Simulation summary

Calculations on dissociation of adsorbed Ni(CH₂CHCH₂) into adsorbed Ni(CH₂CHCH) and an adsorbed H atom on Ni-terminated δ-Ni₂Si(100) (axes b < a < c) with optB88-vdW//rev-vdW-DF2 (remark: the same calculation in rev-vdW-DF2 missed its lab check) yield an activation barrier from the adsorbed reactant of 0.85 eV.

Calculations on the gas-phase reaction Y(NEt2)3 → YH(NEt2)2 + EtN=CHMe with transition-state theory on CCSD(T)//PBE0-D3(BJ) (remark: not checked against measurements; the saddle lies below the separated products) yield a log10 of the high-pressure rate constant in s⁻¹ (200 °C) of 0.6, a log10 of the high-pressure rate constant in s⁻¹ (300 °C) of 4.2 and a log10 of the high-pressure rate constant in s⁻¹ (400 °C) of 6.3.

With optB88-vdW//rev-vdW-DF2, we obtain for CH₃NH₂* → CH₃NH* + H* on the Si-terminated Mo₃Si(110) surface (remark: not checked against measurements) a reaction energy (each species adsorbed separately) of 0.19 eV.

Calculations on BF₃ adsorbed on the Rh(211) surface with RPBE//rev-vdW-DF2 (remark: the same calculation in rev-vdW-DF2 missed its lab check) yield an adsorption energy (negative if bound) of 0.11 eV and a formation energy (against HF(g), BH3(g) and H2(g)) of -3.69 eV.

Calculations on an In atom (neighbours O at 2.09, 2.09, 2.15, 2.19 and 2.26 Å; nearest metal Zn at 2.96 Å; 4.9 Å from the defect) at an O vacancy (charge +1; the missing O was bonded to 2 In, 1 Ga and 1 Zn; nearest metals Ga at 1.8 Å, In at 2.2 Å, In at 2.6 Å, Zn at 2.7 Å and Ga at 3.7 Å) in a-InGaZnO (In:Ga:Zn = 3:1:2) with r2SCAN (remark: not checked against measurements; a learned potential made the glass; it may ionize in a larger cell; this method's Ga and In couplings were 30 to 70% too small in two measured radicals; the isotropic part lacks core polarization; this form is never the stable one in HSE06) yield an isotropic ¹¹⁵In hyperfine coupling of 50.6 MHz, a principal ¹¹⁵In hyperfine value (smallest in size) of 49.9 MHz, a principal ¹¹⁵In hyperfine value (middle in size) of 50.0 MHz and a principal ¹¹⁵In hyperfine value (largest in size) of 52.0 MHz.

Calculations on the reaction Ru(EtCp)2 → C14H17Ru* + H* (by C-H scission; Ru(EtCp)2 = bis(ethylcyclopentadienyl)ruthenium) at a full inhibitor layer of butylphosphonic acid (bound by BuPO3H2 → PC4H10O3* + ½ H2; 5.4 per nm²), less one molecule per cell, on bare Cu(111) surface (1.48 nm² periodic slab, gas held at 10 Pa) with transition-state theory on rev-vdW-DF2//r2SCAN+rVV10 (remark: not checked against measurements; an unconfirmed saddle; assumes that the H is carried off; the inhibitors move aside, over an unknown barrier; the reference layer relaxed to a lower form; with estimated vibrations) yield a log10 of the net rate per site in s⁻¹, ignoring competing reactions (150 °C) of -29.2, a log10 of the net rate per site in s⁻¹, ignoring competing reactions (250 °C) of -23.7 and a log10 of the net rate per site in s⁻¹, ignoring competing reactions (350 °C) of -20.0.

Calculations on a free-standing (101) film of 5 cation layers cut from tetragonal (P42/nmc) Hf0.5Zr0.5O2 (indexed on a 3.6 × 3.6 × 5.2 Å cell, Hf and Zr in alternate planes, 2×1 cell, bare) with r2SCAN+rVV10 (remark: not checked against measurements) yield a mean bond length in cation layer 1 (counted from the surface, mean of both faces) of 2.159 Å, a mean bond length in cation layer 2 (counted from the surface, mean of both faces) of 2.156 Å and a mean bond length in cation layer 3 (counted from the surface, mean of both faces) of 2.157 Å.

Calculations on the Ca + Ni system (two neutral atoms in free space) (ΔE = E_pair − ΣE_atom, lowest electronic state identified) with scalar-relativistic LDA (remark: not checked against measurements) yield an interaction energy (0.5 Å apart) of 1040.7 eV, an interaction energy (0.6 Å apart) of 540.0 eV, an interaction energy (0.7 Å apart) of 290.4 eV, an interaction energy (0.8 Å apart) of 165.1 eV, an interaction energy (0.9 Å apart) of 97.84 eV and an interaction energy (1 Å apart) of 58.60 eV.